Calculated properties

When BiCu₅Sc₁₂ (Immm, #71) is calculated with r²SCAN, the magnetic polarization J is 0.038 T and the spin polarization at the Fermi level is -5 %.
When GaMgCsBr₄ (P2₁/m, #11) is calculated with r²SCAN + spin-orbit coupling, the r2SCAN+SOC band gap is 3.45 eV.